Simulation summary

Formula & Theory & Remark & ω_max(Γ) [1/cm] & observed \\
\hline
rutile TiO2 & PET-OMat-S (machine-learned potential) & without LO-TO splitting & 769 & highest zone-centre phonon = 24.78 THz, or 826.6 cm⁻¹ (rutile, B2g mode, Raman scattering) \\